First-principles data

| compound | symmetry | system | theory | remark | energy of formation [eV per atom] |
|---|---|---|---|---|---|
| monoclinic In6NP3As2 | Pm | - | LAK | doubtful: it includes the strain energy of another functional's geometry | -0.3 |
| Pd4In3Sn2Sb | P3m1 | - | DFT-PBEsol | - | -0.4 |
| tetragonal Y2NiZn | P4/mmm | - | DFT-r2SCAN | - | -0.4 |
| tetragonal Sr2PtZn3Ga4 | P-4m2 | - | DFT-HSE06 | - | -0.5 |
| tetragonal AuBF5 | P4/n | - | r²SCAN-L | doubtful: it includes the strain energy of another functional's geometry | -2.0 |
| C12Br8N4S2 | C2/m | - | HSE06+D3(BJ) | doubtful: it includes the strain energy of another functional's geometry | 0.4 |
| orthorhombic Hf4Zr2GaBi2 | Amm2 | - | DFT (LDA) | - | -0.4 |
| trigonal In4NAsSb2 | P3m1 | - | DFT-PBEsol | - | 0.2 |
| rhombohedral ordered In0.75Al0.25Sb0.375As0.625 | R3m | - | DFT-HSE06 | doubtful: it includes the strain energy of another functional's geometry | -0.3 |
| triclinic ordered LiCNSe0.5S0.5 | P1 | P1 order with 56% unlike pairs | DFT-HSE06 | - | -0.3 |
| orthorhombic Pt2CuSi | Fmmm | - | DFT-r2SCAN | - | -0.4 |
| monoclinic SbAsTe3 | P21/m | - | DFT-PBEsol | - | 0.0 |